{"compound": "monoclinic NiFeO(AsO4)", "space_group": "C2/c", "system": "element: Ni", "method": "PBEsol+U+V", "average linear-response Hubbard U [eV]": 8.08, "linear-response inter-site V averaged over the ligands [eV]": 1.06, "d character of the VBM (PBEsol+U+V) [%]": 13}
{"compound": "NaFe(TeO3)2", "space_group": "P21/c", "system": "element: Fe", "method": "PBEsol+U+V", "average linear-response Hubbard U [eV]": 6.31, "linear-response inter-site V averaged over the ligands [eV]": 1.10, "d character of the VBM (PBEsol+U+V) [%]": 3}
{"compound": "WCl3", "space_group": "R-3", "system": "element: W", "method": "PBEsol+U+V", "average linear-response Hubbard U [eV]": 3.13, "linear-response inter-site V averaged over the ligands [eV]": 0.21, "d character of the VBM (PBEsol+U+V) [%]": 59}
{"compound": "BaCrSi2O6", "space_group": "P4/mmm", "system": "element: Cr", "method": "PBEsol+U+V", "average linear-response Hubbard U [eV]": 6.80, "linear-response inter-site V averaged over the ligands [eV]": 1.10, "d character of the VBM (PBEsol+U+V) [%]": 24}
{"compound": "tetragonal Rb2FeF4", "space_group": "I4/mmm", "system": "element: Fe", "method": "PBEsol+U+V", "average linear-response Hubbard U [eV]": 6.60, "linear-response inter-site V averaged over the ligands [eV]": 1.32, "d character of the VBM (PBEsol+U+V) [%]": 84}
{"compound": "tetragonal cobalt fluoride (CoF2)", "space_group": "P4_2/mnm", "system": "element: Co", "method": "PBEsol+U+V", "average linear-response Hubbard U [eV]": 7.14, "linear-response inter-site V averaged over the ligands [eV]": 1.01, "d character of the VBM (PBEsol+U+V) [%]": 44}
{"compound": "Mn7O6F2", "space_group": "Imm2", "system": "element: Mn", "method": "PBEsol+U+V", "average linear-response Hubbard U [eV]": 6.25, "linear-response inter-site V averaged over the ligands [eV]": 0.82, "d character of the VBM (PBEsol+U+V) [%]": 32}
{"compound": "Ca2TiReO6", "space_group": "P21/c", "system": "element: Re", "method": "PBEsol+U+V", "average linear-response Hubbard U [eV]": 4.27, "linear-response inter-site V averaged over the ligands [eV]": 1.22, "d character of the VBM (PBEsol+U+V) [%]": 46}